First-principles data

When tetragonal IrRh2Sn [I4/mmm, no. 139] is calculated with GGA-PBEsol, the DOS near E_F (about ±0.2 eV) is 1.182 states/eV per atom and the average Fermi velocity is 2.181 10⁵ m/s.
When a sheet of In2Sb2STe5 is calculated with PET-OMat-S (machine-learned potential), the ΔH_f is -0.21 eV atom⁻¹.
We ran rev-vdW-DF2 on trigonal MoReS3Se [P3m1, no. 156] (remark: doubtful: it includes the strain energy of another functional's geometry) and found that its ΔH_f is -0.68 eV atom⁻¹.
When orthorhombic CGe3Si3Sn [Amm2, no. 38] is calculated with SCAN, the DOS near E_F (about ±0.2 eV) is 0.226 states/eV per atom.